When hydrogen interstitial migration in trigonal Ta₂N (P3̄1m, #162) (tunneling neglected, along the fastest diffusion direction, which lies in the (001) plane) is calculated with RPBE + harmonic transition-state theory on rescaled r2SCAN geometries and vibrations (remark: not checked against measurements; reaching this path from the most stable site may cost more), the log10 of the diffusivity in m²/s (100 °C) is -13.3, the log10 of the diffusivity in m²/s (400 °C) is -10.2, the log10 of the diffusivity in m²/s (800 °C) is -8.9, the activation energy of diffusion (Arrhenius slope at 400 °C) is 0.49 eV and the log10 of the diffusion prefactor D0 in m²/s (400 °C) is -6.6.

When ZrO₂:(Ga,Nb) in the polar Pca2₁ phase, on 3.12% and 3.12% of cation sites respectively (0 GPa, one Zr₃₀GaNbO₆₄ quasirandom supercell, spatially uniform +P to −P switching, cross-plane oxygen motion through Pbcm) is calculated with r2SCAN+rVV10, the volume per cation site (at the transition state) is 32.83 Å³ and the computed band gap (at the transition state) is 3.74 eV.

We ran B2GP-PLYP-D3(BJ)//ωB97X-D3(BJ) on gaseous SiCl(NMe2) (name: chloro(dimethylamido)silicon) (remark: not checked against measurements) and found that its vertical ionization energy is 8.99 eV, its adiabatic ionization energy is 8.47 eV, its adiabatic electron affinity is 0.18 eV and its anion vertical detachment energy is 1.10 eV.

When the Mgᵢ defect in trigonal Te (each chemical potential set to the energy per atom of the pure element) is calculated with HSE06 (remark: an unsure finite-size correction; a lower state may be missing; not checked against measurements), the formation energy with Fermi level in mid gap is -0.10 eV, the most stable charge with Fermi level in mid gap is 2 e, the formation energy with Fermi level at valence band top (charge +2) is -0.83 eV and the formation energy with Fermi level at valence band top (charge 0) is 0.29 eV.